First-principles data

We ran r²SCAN on ScNi3Al9 (space group R32) and found that its Fermi-level density of states is 0.17 per eV per atom. When SbPO₂F₆ (space group P-1) is calculated with r2SCAN+rVV10 shifted to the HSE06 gap, the long-wavelength limit of the optical refractive index n∞ is 1.47, the optical permittivity ε_opt is 2.16, the 589 nm refractive index is 1.48, the birefringence in the long-wavelength limit is 0.025, the refractive-index anisotropy at 589 nm is 0.025 and the Abbe number is 84. We ran r²SCAN on Sr₂PtAl₃ (space group P6₃/mmc) and found that its plasma frequency is 3.04 eV, its r.m.s. Fermi speed is 5.08 ×10⁵ m/s, its electrical resistivity times electron MFP is 28.4 ×10⁻¹⁶ Ω m², its ħω_p,min is 2.32 eV, its maximum plasma energy ħω_p is 3.34 eV and its ρλ product along the best axis is 23.8 ×10⁻¹⁶ Ω m². When Ag2Sb3S6 (space group C2/m) is calculated with r²SCAN, the unscreened intraband plasma energy is 2.77 eV, the lowest of the three principal unscreened plasma energies is 2.45 eV, the lowest plasmon excitation energy is 0.83 eV, the energy width of the transparent range above the plasmon is 0.00 eV, the fraction of incident sunlight absorbed by an opaque specimen is 60 % and the visible light transmission (VLT) through a 10 nm film is 31 %. When CuPt₂RhO₆ (space group Cmmm) is calculated with r2SCAN+U, the real part of the dielectric function at 633 nm is 8.9 and the imaginary part of the dielectric function at 633 nm is 6.5. When Ba₆PtAgIn (space group P312) is calculated with r²SCAN, the Vzz(Ba) is -8.19 ×10²¹ V/m², the EFG asymmetry parameter η at the Ba site is 0.99, the Ba quadrupolar coupling magnitude is 46.8 MHz, the highest pure quadrupole resonance frequency of barium is 27.0 MHz, the Vzz(Ag) is -1.14 ×10²¹ V/m² and the EFG asymmetry parameter η at the Ag site is 0.00. We ran r²SCAN on Au5Zn6Ga (space group Cmmm) and found that its DOS at EF with SOC is 0.22 per eV per atom. We ran r²SCAN on ScRuIrGa (space group Pmmm) and found that its modulus of rigidity is 86.6 GPa, its Young's modulus is 227 GPa, its ν is 0.31, its ρ is 11.4 g cm⁻³, its bulk modulus of elasticity is 198 GPa and its Ranganathan–Ostoja-Starzewski anisotropy index is 0.14.